{"formula": "3C-silicon carbide", "sg": "F-43m, no. 216", "case": "Mo_{Si} center, 3C polytype, charge +1, spin 1/2, about D2d symmetry, nucleus: Si with 4 C at 1.88 to 1.89 Å, 4.36 Å from the atom with the most spin, mean of 4 alike", "xc": "hybrid DFT (HSE06)", "remark": "the isotropic part lacks core polarization", "weakest principal silicon-29 hyperfine coupling [MHz]": -0.90, "intermediate-magnitude principal value of the ²⁹Si hyperfine tensor [MHz]": -0.92, "²⁹Si principal hyperfine coupling constant of largest magnitude [MHz]": -1.53}
{"formula": "theta-alumina", "case": "N_{O}-H_{i}, charge -1, spin 1/2, on the O site with 3 Al at a mean 1.83 Å, about Cs symmetry, nucleus: N with 1 H at 1.09 Å and 3 Al at 1.80 to 1.91 Å, part of the defect, 1.09 Å from the atom with the most spin", "xc": "DD-PBE0 on HSE06 geometries", "remark": "this charge is never the stable one", "isotropic part of the nitrogen-14 hyperfine tensor [MHz]": 51.7, "nitrogen-14 anisotropic hyperfine parameter (A∥ − a)/2 [MHz]": 6.74, "¹⁴N NQCC [MHz]": 1.65, "spin density integrated over the atom's Voronoi cell [electrons]": 0.129}
{"formula": "clean anatase TiO2(101) surface", "case": "C atom (bonded to 3 H and C; one of 4 alike) of intact adsorbed SiH3(NiPr2), adsorbed at a surface density of 0.86 × 10¹⁴ per cm²", "xc": "HSE06 ΔSCF on r2SCAN+rVV10 geometries", "remark": "not checked against measurements", "C 1s binding energy minus that of C bonded to 3 H and C in gaseous SiH3(NiPr2) [eV]": -0.17}
{"formula": "rhodium interstitial in amorphous Ga2O3", "case": "charge state q = +3, lowest-energy site per supercell, averaged over supercells", "xc": "DFT (r2SCAN)", "remark": "a learned potential made the glass", "QTAIM charge of Rh [e]": 1.28, "net spin moment [Bohr magnetons]": 1}
{"formula": "the gas-phase ligand exchange SiH2(OCH3)2 + SiH4 → SiH3OCH3 + SiH3OCH3", "xc": "ωB97M-V//ωB97X-D3(BJ)", "Eckart tunneling coefficient of the highest-lying transition state at 100 °C": 1, "Eckart tunneling coefficient of the highest-lying transition state at 200 °C": 1, "Eckart tunneling coefficient of the highest-lying transition state at 300 °C": 1, "Eckart tunneling coefficient of the highest-lying transition state at 400 °C": 1}
{"formula": "Ge(111) surface with each topmost Ge atom bonded to one H atom", "case": "etch step (*Ge)GeH3 + HF(g) + H2O(g) → *GeH + GeH3F(g) + H2O(g) (HF breaking the last Ge-Ge back bond, with H2O as the proton's relay), 1.25 nm² surface cell", "xc": "RPBE//r2SCAN+rVV10", "remark": "not checked against measurements", "pre-reaction coadsorption energy of the two molecules (negative values indicate binding) [eV]": -0.23, "ΔE_rxn with reactants and products at infinite separation [eV]": -0.09, "energy of reaction from infinitely separated reactants to surface-bound products prior to desorption [eV]": 0.04, "energy to remove the two co-adsorbed product molecules to the gas phase [eV]": -0.13}
{"formula": "the reaction Si2H6* → SiH3SiH2* + H* on Ni-terminated δ-Ni2Si(100) (axes b < a < c) precovered with 2.9 CH2CHCH2 per nm²", "case": "1.05 nm² cell", "xc": "r2SCAN+rVV10//rev-vdW-DF2", "remark": "the same calculation in rev-vdW-DF2 missed its lab check on clean surfaces' barriers; the layer rearranges into a higher form than its reference, and a lower one may exist", "transition-state energy referenced to the vapour-phase reactant [eV]": -2.20, "difference in gas-referenced transition-state energy between the covered and clean surfaces (covered − clean) [eV]": 1.23}
{"formula": "gaseous Ni(OH)(hfac)", "case": "name: (hexafluoroacetylacetonato)(hydroxo)nickel", "xc": "ωB97X-D3(BJ)", "shortest center-to-ligand Ni-O distance [Å]": 1.745, "longest Ni(center)–O(ligand) distance [Å]": 1.975, "smallest O–Ni–O valence angle [°]": 93, "widest O–Ni–O angle [°]": 158}